crystal & symmetry & functional & remark & enthalpy of formation [eV atom⁻¹] \\
\hline
ordered W$_{0.5}$Mo$_{0.5}$Al$_{5}$ & P312 & PBEsol & doubtful: it includes the strain energy of another functional's geometry & -0.20 \\
ScInN2 & C2/m & SevenNet-0 (machine-learned potential) & - & -0.85 \\